| Crystal | Space group | System | Functional | Remark | Result |
|---|---|---|---|---|---|
| Al3MnSc3Si2 | P-62m, #189 | - | r²SCAN | not the ground state | near-Fermi-level density of states (DOS, window half-width ≈ 0.2 eV) 0.578 states/eV per atom; spin polarization near the Fermi level -46.37 %; largest local spin magnetic moment μ_spin 2.708 Bohr magnetons |
| D023 Ag3Mg | - | (100) slab, 10.2-Å-thick slab | r2SCAN+rVV10 | doubtful | near-Fermi-level density of states (DOS, window half-width ≈ 0.2 eV) 0.361 states/eV per atom |
| TiAuAl | I4mm | (100) surface, 8.8 Å film | GGA-PBEsol | - | near-Fermi-level density of states (DOS, window half-width ≈ 0.2 eV) 0.838 states/eV per atom |
| O4ScW | Cmmm, #65 | (010) slab, 6.9-Å-thick slab | MS-PBEl | - | near-Fermi-level density of states (DOS, window half-width ≈ 0.2 eV) 0.563 states/eV per atom |
| GdInPd | P-62m, #189 | (10-10) slab, 6.6-Å-thick slab | r²SCAN | - | near-Fermi-level density of states (DOS, window half-width ≈ 0.2 eV) 0.696 states/eV per atom; spin polarization near the Fermi level 27.36 %; largest local spin magnetic moment μ_spin 7.319 Bohr magnetons |
| AuNi2Sn4 | R-3m, #166 | (11-20) slab, 10.5-Å-thick slab | DFT-LDA | - | near-Fermi-level density of states (DOS, window half-width ≈ 0.2 eV) 0.497 states/eV per atom |
| RhCu2 | P-3m1 | (0001) surface, 6.3 Å film | GGA-PBEsol | - | near-Fermi-level density of states (DOS, window half-width ≈ 0.2 eV) 1.121 states/eV per atom |
| VIr2Zn | P4/mmm | (110) surface, 7.9 Å film | r2SCAN+SOC | - | near-Fermi-level density of states (DOS, window half-width ≈ 0.2 eV) 0.753 states/eV per atom |
| Nb3Si2 | P4/mbm, #127 | (100) slab, 6.7-Å-thick slab | r²SCAN | - | near-Fermi-level density of states (DOS, window half-width ≈ 0.2 eV) 0.987 states/eV per atom |
| GeMnSc | I4/mmm, #139 | (001) slab, 13.4-Å-thick slab | mBEEF | - | near-Fermi-level density of states (DOS, window half-width ≈ 0.2 eV) 0.741 states/eV per atom; spin polarization near the Fermi level -52.71 %; largest local spin magnetic moment μ_spin 2.263 Bohr magnetons |
| Fe5Al4Si | P4/mmm | (110) surface, 6.0 Å film | r²SCAN | - | near-Fermi-level density of states (DOS, window half-width ≈ 0.2 eV) 0.512 states/eV per atom; spin polarization near the Fermi level -38.15 %; largest local spin magnetic moment μ_spin 2.623 Bohr magnetons |
| ScCuB | Cmcm | (100) surface, 5.1 Å film | DFT-LDA | doubtful | near-Fermi-level density of states (DOS, window half-width ≈ 0.2 eV) 0.601 states/eV per atom |